Simulation summary

With r2SCAN, we obtain for Ni3Ge2 (R-3m, No. 166) a CIELAB lightness of 82, an a* coordinate in CIELAB color space of 2, a CIE b* of 11 and a chroma (C*_ab) of 12.
With r2SCAN, we obtain for TaZn2Al (P4/mmm, No. 123) a 5d orbital population per Ta atom (occupied states) of 4.9, a DOS-weighted average of E − E_F over occupied Ta 5d states of -2.48 eV, a 3d orbital population per Zn atom (occupied states) of 9.9, a DOS-weighted average of E − E_F over occupied Zn 3d states of -7.81 eV, a 3p orbital population per Al atom (occupied states) of 2.8 and a DOS-weighted average of E − E_F over occupied Al 3p states of -4.14 eV.
Calculations on ZrFe3Si2 (C2/m, No. 12) with r2SCAN yield a Fermi-level density of states of 0.40 per eV per atom.
With r2SCAN+rVV10, we obtain for C4H10Cl4MoO2 (Cc, No. 9) a m_e*[001] of 24 m_e.
With r2SCAN, we obtain for Y6InGa2 (Immm, No. 71) a volume-normalized absorption cross section of a small nanosphere in water (400–700 nm) of 21 μm²/μm³ and a volume-normalized absorption cross section of a small nanosphere in water (700–1350 nm) of 5.1 μm²/μm³.
Calculations on FePd2Pt (P4/mmm) with r2SCAN yield a magnetic moment per atom of 1.1 μ_B/atom.
With r2SCAN, we obtain for Rb2Cd(CO3)2 (R-3m, No. 166) a 2p orbital population per O atom (occupied states) of 4.9 and a band center ε_2p − E_VBM of occupied O states of -3.13 eV.
With r2SCAN+rVV10, we obtain for K4MnU3S12 (Im-3m) a shortest U–S bond length of 2.48 Å, a shortest Mn–S bond length of 2.58 Å and a shortest K–S bond length of 3.58 Å.
Calculations on PtAgZn6 (P-6m2, No. 187) with r2SCAN yield an E_form of -0.2 eV atom⁻¹.
With r2SCAN, we obtain for Ca3In2(SeO3)6 (R-3c, No. 167) a conduction-band density-of-states effective mass of 2.1 m_e, an effective DOS N_c (T = 300 K) of 7.6e+19 cm^-3, a ΔE to next CB of 0.00 eV, a hole effective mass of 26 m_e, a valence-band density-of-states effective mass of 23 m_e and a N_v at 300 K of 2.8e+21 cm^-3.
With r2SCAN+U+rVV10, we obtain for PbMn2I8 (C2/m, No. 12) a volume of 45 Å^3/atom.
With r2SCAN, we obtain for IrCuSn2 (P-3m1, No. 164) a DOS(E_F) (with SOC) of 0.44 per eV per atom.